DFT results

Compound, Space group, System, Theory, Remark, Result
ZnInGaO4 (indium gallium zinc oxide), R3m, "vacant O lattice site, 1 × 10²⁰ cm⁻³ defects of charge +2 on oxygen sites surrounded by 1 Ga and 3 Zn, ordered structural model, at 300 K within the RTA, phonon scattering by carriers ignored", r2SCAN + T-matrix and Boltzmann transport, "this method missed its lab check on dopants that give free carriers; the defect's scattering is probably a little low; the real, disordered material conducts heat much less well; a lower structure may have been missed; this charge state may not be the stable one", phonon frequency at 50% thermal conductivity accumulation 1.3 THz; phonon mean-free-path threshold below which 50% of heat conduction occurs 260 nm
wurtzite AlN, P63mc, "Mo on Al's site, charge +3, no free-carrier scattering, 1e20 defects/cm³, 300 K, relaxation-time approximation", HSE06 (partly with r2SCAN force constants) + T-matrix and Boltzmann transport, "the same calculation in r2SCAN missed its lab check on dopants that give free carriers; the defect's scattering is probably a little low; from a small supercell, whose images affect the defect strongly", phonon frequency at 50% thermal conductivity accumulation 2.8 THz; phonon mean-free-path threshold below which 50% of heat conduction occurs 620 nm
wurtzite GaN, P63mc, "F on N's site, charge +2, no free-carrier scattering, 1e20 defects/cm³, 300 K, relaxation-time approximation", HSE06 (partly with r2SCAN force constants) + T-matrix and Boltzmann transport, the same calculation in r2SCAN missed its lab check on dopants that give free carriers; the defect's scattering is probably a little low, phonon frequency at 50% thermal conductivity accumulation 1.9 THz; phonon mean-free-path threshold below which 50% of heat conduction occurs 1200 nm
zinc-blende indium phosphide, -, at 300 K within the relaxation time approximation, HSE06 (partly with r2SCAN force constants) + Boltzmann transport (3- and 4-phonon and isotope scattering), -, phonon frequency at 10% thermal conductivity accumulation 0.51 THz; phonon frequency at 50% thermal conductivity accumulation 1.5 THz; phonon frequency at 90% thermal conductivity accumulation 2.9 THz
4H-silicon carbide, -, "Co replacing C (Co_C), 4H polytype, Co displaced from the quasi-cubic C site into a vacancy-interstitial-like configuration, q = +1, defect density 1e20 cm^-3, without phonon-carrier scattering, within the RTA at 300 K", r2SCAN + T-matrix and Boltzmann transport, this method missed its lab check on dopants that give free carriers; the defect's scattering is probably a little low, phonon frequency at 50% thermal conductivity accumulation 2.4 THz; phonon mean-free-path threshold below which 50% of heat conduction occurs 920 nm
diamond cubic silicon, Fd-3m, "B at an interstitial site (B_i), q = +1, defect density 1×10²⁰ cm⁻³, RTA at 300 K, without phonon-carrier scattering", PBEsol (partly with r2SCAN force constants) + T-matrix and Boltzmann transport, "the same calculation in r2SCAN missed its lab check on dopants that give free carriers; from a small supercell, whose images affect the defect strongly", phonon frequency at 50% thermal conductivity accumulation 1.7 THz; phonon mean-free-path threshold below which 50% of heat conduction occurs 1400 nm
BN (boron nitride), F-43m, "W replacing B (W_B), uncharged, spin moment 1 μ_B per defect, 1e20 defects per cm³, 300 K, single-mode relaxation time approximation", r2SCAN + T-matrix and Boltzmann transport, this method missed its lab check; leaves out scattering by the defect's spin or reorientation; the force constants are rough, phonon frequency at 50% thermal conductivity accumulation 12 THz; phonon mean-free-path threshold below which 50% of heat conduction occurs 78 nm
diamond (carbon), -, "substitutional Ca atom (Ca_C), q = -2, defect density 1×10²⁰ cm⁻³, RTA at 300 K, without phonon-carrier scattering", r2SCAN + T-matrix and Boltzmann transport, this method missed its lab check on dopants that give free carriers, phonon frequency at 50% thermal conductivity accumulation 10 THz; phonon mean-free-path threshold below which 50% of heat conduction occurs 190 nm